Calculated properties

crystal  case  method  remark  d(Ge–O) between the attacked and leaving atoms [Å]  distance from the molecule-derived O to the attacked Ge site [Å]  O(molecule)–H(transferred) distance [Å]  distance of the transferred hydrogen atom from the leaving oxygen atom [Å]
a-GeO₂  reaction Ge-O + H2O → Ge-OH + H-O of one molecule with one Ge-O bond, in the product structure for one 1.75 Å bond of the attacked GeO4 unit, selected for low transition-state energy, the leaving O bridging 2 Ge at an angle of 126°  r2SCAN+rVV10  a learned potential made the glass  2.39  1.75  2.47  0.97